Calculated properties

clean silicon (001) surface with the 2×1 reconstruction, reaction B(CH3)3(g) → B(CH3)2* + CH3* (dissociative adsorption; the two halves go to the two atoms of one dimer) at whichever two nearby dimer atoms give the lowest path (bare Si and bare Si), A_cell = 2.36 nm²
functional: transition-state theory on r²SCAN+rVV10
remark: this method missed its lab check on barriers
log10 of the reaction rate per free site (s⁻¹) from the gas phase at 1 Torr and 400 °C: 2.7
log10 of the reaction rate per free site (s⁻¹) from the gas phase at 1 Torr and 600 °C: 2.1
log10 of the reaction rate per free site (s⁻¹) from the gas phase at 1 Torr and 800 °C: 1.8
log10 of the reaction rate per free site (s⁻¹) from the gas phase at 1 Torr and 1000 °C: 1.6
common logarithm of the rate coefficient in s⁻¹ for reaction from the adsorbed state at T = 400 °C: 10.7
common logarithm of the rate coefficient in s⁻¹ for reaction from the adsorbed state at T = 600 °C: 11.0

Sc2O3 (amorphous), reaction Sc-O + HF → Sc-F + H-O of one molecule with one Sc-O bond, one typical site with d(Sc–O) = 2.03 Å, CN(attacked Sc) = 6 O, CN(leaving O) = 4 Sc, ∠Sc–O–Sc = 92°, 98° and 119° to this bond
functional: PBE0-D3(BJ) on r²SCAN+rVV10 geometries
remark: the same calculation in r2SCAN+rVV10 missed its lab check on reaction energies; a learned potential made the glass; other bonds change too; the search is unsure in glasses with a metal; the molecule falls apart with no barrier; the attacked bond doesn't fully break; includes a lasting rearrangement of the glass
ΔE_r with respect to the isolated gas molecule and the empty glass host (exothermic if < 0): -0.01 eV

the gas-phase dissociation Hf(allyl)(NMe2)3⁺ → Hf(allyl)(NMe2)2 + NMe2⁺ (rearranged)
functional: ωB97M-V//ωB97X-D3(BJ)
remark: not checked against measurements
ΔE_diss(0 K): 2.66 eV

amorphous In2O3, In atom (with a share of the trapped electrons; neighbours O at 2.12, 2.13, 2.19 and 2.38 Å; nearest metal In at 2.77 Å; 4.03 Å from the defect) at interstitial H (charge -1; as a hydroxyl; nearest metals In at 2.7 Å, In at 2.8 Å, In at 2.9 Å, In at 3.2 Å and In at 3.7 Å)
functional: LAK ΔSCF on r²SCAN geometries
remark: not checked against measurements; a learned potential made the glass; metals trap two of the electrons, and in HSE06 such forms are almost never as stable as charge +1; without the cell's charged background, about 0.2 eV higher per unit of positive charge
ΔE_B(In 3d) with respect to the pristine-film In average: -0.11 eV

the reaction SiHOC(CF3)(CHC(CF3)(O))* → SiOC(CF3)(CHC(CF3)(O))* + H* on Ir(100)
functional: r²SCAN+rVV10//rev-vdW-DF2
remark: not checked against measurements
ΔE_r (each adsorbed species calculated separately): -0.32 eV

gaseous Te(OEt)2, name: diethoxotellurium
functional: G0W0@ωB97X-D3(BJ)//ωB97X-D3(BJ)
remark: not checked against measurements
E_B of occupied level 2 (numbered from the HOMO, degenerate levels grouped): 10.4 eV
E_B of occupied level 3 (numbered from the HOMO, degenerate levels grouped): 10.4 eV
E_B of occupied level 4 (numbered from the HOMO, degenerate levels grouped): 11.6 eV
E_B of occupied level 5 (numbered from the HOMO, degenerate levels grouped): 13.2 eV
E_B of occupied level 6 (numbered from the HOMO, degenerate levels grouped): 13.5 eV
E_B of occupied level 7 (numbered from the HOMO, degenerate levels grouped): 14.3 eV

amorphous In-Ga-Zn oxide (In:Ga:Zn = 3:1:1), Ga atom (neighbours O at 1.80, 1.82, 1.84 and 1.85 Å; nearest metal In at 3.03 Å), defect-free, quenched sample 5
functional: HSE06 ΔSCF on r²SCAN geometries
remark: not checked against measurements; a learned potential made the glass
ΔE_B(Ga 2p) with respect to the pristine-film Ga average: -0.04 eV

monoclinic zirconium oxide in P21/c, #14, Se substitutional on O (Se_O), O site, CN = 4 (Zr), d_avg = 2.21 Å, M = 1 μB (q = +5), 0 μB (q = +4)
functional: HSE06 + one-dimensional multiphonon theory
remark: it has rearranged away from the named sites; one charge is never the lowest (negative U); an unsure charge correction; the host also self-traps holes; the repulsion is overstated; such values missed their lab check badly, and real capture can be far faster
hole capture cross section by direct multiphonon emission at 300 K for the defect in charge state +4: 2.3e-24 cm²
hole capture cross section by direct multiphonon emission at 450 K for the defect in charge state +4: 5.7e-23 cm²
direct multiphonon rate coefficient for hole capture at T = 300 K into the defect with initial charge q = +4: 1.5e-17 cm³/s

amorphous oxide with a metal composition of In:Ga:Zn = 1:1:2, Zn atom (neighbours O at 1.97, 1.99 and 2.00 Å; H at 1.58 Å; nearest metal Zn at 2.91 Å; 1.58 Å from the defect) at an O vacancy holding one H (charge -1; as H on metal; the missing O was bonded to 1 In, 1 Ga and 2 Zn; nearest metals In at 1.7 Å, Zn at 2.1 Å, Zn at 2.2 Å, Ga at 2.6 Å and Ga at 3.5 Å)
functional: LAK ΔSCF on r²SCAN geometries
remark: not checked against measurements; a learned potential made the glass; metals trap two of the electrons, and in HSE06 such forms are almost never as stable as charge +1; without the cell's charged background, about 0.2 eV higher per unit of positive charge
ΔE_B(Zn 2p) with respect to the pristine-film Zn average: 0.31 eV

adsorbate-free Al(111), surface Al atom (bonded to 8 Al, and to C of the adsorbate; 0.2 Å above the adsorbate-free surface's top heavy atom) beside intact adsorbed HCOOH, adsorption density 0.91 nm⁻²
functional: r²SCAN ΔSCF on r²SCAN+rVV10 geometries
remark: its lab check passed, but had no case like this
Al 2p3/2 core-level binding energy relative to E_F (calibrated against one experimental peak): 72.59 eV
Al 2p3/2 core-level shift with respect to the substrate line: -0.06 eV
Al 2p3/2 initial-state shift vs. the substrate line: -0.14 eV
core-hole screening contribution to the Al 2p3/2 BE shift relative to the substrate signal: 0.08 eV

3C-carborundum in F-43m, #216, Mn substitutional on Si (Mn_Si), 3C polytype, charge 0, spin 3/2, about Cs symmetry, nucleus: Si with 4 C at 1.87 to 1.89 Å, 3.12 Å from the atom with the most spin, mean of 2 alike
functional: r²SCAN on HSE06 geometries
remark: the isotropic part lacks core polarization
isotropic part of the ²⁹Si hyperfine tensor: -14.8 MHz
A_dip(²⁹Si) (A∥ = A_iso + 2A_dip): -1.00 MHz

Ge(100)-(2×1)-H with singly H-terminated dimer atoms, reaction Ge-H* + ZnEt2 → Ge-Et* + ZnHEt (ligand's swap with surface hydrogen), in-plane supercell area 1.28 nm²
functional: r²SCAN+rVV10
product-state bond length of the newly formed Ge–C bond: 1.98 Å

zinc-blende ZnS(110), with one H2S for each top Zn, a third of them split into SH and H, Si atom (in Cl5Si2; bonded to 2 Cl and Si, and to S of the surface) of the adsorbed product of the step S-H* + Si2Cl6 → S-Si(SiCl3)Cl2* + HCl (SiCl3 = trichlorosilyl), coverage 0.82 per nm²
functional: r²SCAN+rVV10
remark: the surface is metastable, as it has a lower form; the product may have lower forms
smallest bond length d(Si–Cl): 2.05 Å
longest Si–Cl bond length: 2.08 Å
r(Si-Si): 2.33 Å
adsorbate–surface Si–S bond length: 2.06 Å
Δz above the uppermost heavy atom of the adsorbate-free surface: 1.5 Å

ZnTe (F-43m) with P replacing 1.56% of the Te atoms (2.8×10²⁰ cm⁻³), without spin-orbit coupling, r2SCAN+rVV10 cell size and shape kept as before doping, periodically spaced neutral dopants
functional: LAK on r²SCAN geometries
remark: not checked against measurements
free-hole-to-acceptor ratio p/N_A: 1

atomic N adsorbed on Rh(100)
functional: optB88-vdW//rev-vdW-DF2
remark: the same calculation in rev-vdW-DF2 missed its lab check
formation energy with NH3(g) and H2(g) as reference states: 0.27 eV

As on Ga's site with added H near the interface of Al2O3 on cation-terminated In0.5Ga0.5As(001), 0.6 Å into the In0.5Ga0.5As from interface 1, the upper cation-terminated (001) face of In0.5Ga0.5As against Al2O3
functional: r2SCAN
remark: one site in one model; shallow levels aren't counted; the passivant doesn't stay bonded at the defect; includes a wider rearrangement of the stack
defect charge q stable over the whole In0.5Ga0.5As bandgap: 1 e